Calculated properties

r2SCAN gives Cs2AuBi (Cmcm) a shear modulus (Hill average) of 4.12 GPa, a Young's modulus (Hill average) of 11.14 GPa, a Poisson's ratio (Hill average) of 0.354, a longitudinal speed of sound in a polycrystal of 1.706 km/s and a transverse speed of sound in a polycrystal of 0.812 km/s.
r2SCAN+D3(BJ) predicts that NaHSe (sodium hydrogen selenide) (P4/nmm, no. 129) has a formation energy of -0.69 eV/atom. In experiments on NaHSe (phase not stated), the formation enthalpy is -27.8 kcal/mol (298 K).
r2SCAN+D3(BJ) predicts that C12H12N2Po2 (P-1, no. 2) (remark: doubtful: the cell isn't fully relaxed) has a mean electron effective mass of 0.62 m_e.
PBEsol gives InPt2U (Fm-3m, no. 225) (remark: not the ground state) an elastic constant C12 of 135.1 GPa, an elastic constant C44 of 17.12 GPa, a largest spin moment on one atom of 1.502 μB, a Poisson's ratio (Hill average) of 0.428, a longitudinal speed of sound in a polycrystal of 3.474 km/s and a transverse speed of sound in a polycrystal of 1.229 km/s.
r2SCAN gives BCo6PbSn (F-43m, no. 216) a net magnetic moment of 0.83 μB/atom.
r2SCAN+rVV10 gives Al5Rh2Ti (P2/m, no. 10) a formation energy of -0.54 eV/atom.
r2SCAN predicts that CdIrO5Sr2 (Immm, no. 71) has a volume of 14.5 Å³/atom.
HSEsol predicts that Ba2FeNbO6 (BFN) (Fm-3m, no. 225) has a net magnetic moment of 0.50 μB/atom.
LDA predicts that SnPt2S2Se4 (P3m1) (remark: doubtful: it includes the strain energy of another functional's geometry) has a formation energy of -0.41 eV/atom.
PBEsol gives ordered Ga0.5Al0.5As (P-4m2, no. 115) (remark: doubtful) a static dielectric constant of 13.4.
r2SCAN+rVV10 gives Mo3ReSn4W4 (Amm2, no. 38) a formation energy of 0.04 eV/atom.
r2SCAN predicts that In3GaS4Te2 (Cm) (at 6 GPa) has a volume of 25.0 Å³/atom.